{"formula": "gas-phase reaction Zr(N(CH3)2)4 + SiH3OH → Zr(N(CH3)2)3(OSiH3) + HN(CH3)2", "case": "second reactant: a molecular model of a lone silanol, in its smallest model; surface modeled: silica", "xc": "collision theory for hard spheres 5 Å across", "remark": "not checked against measurements; no saddle was found, and the real rate may be far lower; one step's saddle wasn't found in DFT", "log10 rate constant (upper bound, cm3 molecule-1 s-1, 100 °C, high-P limit)": -9.5, "log10 rate constant (upper bound, cm3 molecule-1 s-1, 200 °C, high-P limit)": -9.4, "log10 rate constant (upper bound, cm3 molecule-1 s-1, 300 °C, high-P limit)": -9.4, "log10 rate constant (upper bound, cm3 molecule-1 s-1, 400 °C, high-P limit)": -9.3}
{"formula": "gas-phase ligand exchange Cu(Me-amd) + Zn(C2H5)2 → Cu(C2H5) + Zn(Me-amd)(C2H5)", "case": "Me-amd: N,N'-dimethylacetamidinate", "xc": "collision-limit rate theory on ωB97M-V//ωB97X-D3(BJ)", "remark": "not checked against measurements; no saddle was found, and the real rate may be far lower; the pair may be trapped as a complex", "log10 rate constant (upper bound, cm3 molecule-1 s-1, 100 °C, high-P limit)": -9.6, "log10 rate constant (upper bound, cm3 molecule-1 s-1, 200 °C, high-P limit)": -9.5, "log10 rate constant (upper bound, cm3 molecule-1 s-1, 300 °C, high-P limit)": -9.5, "log10 rate constant (upper bound, cm3 molecule-1 s-1, 400 °C, high-P limit)": -9.5}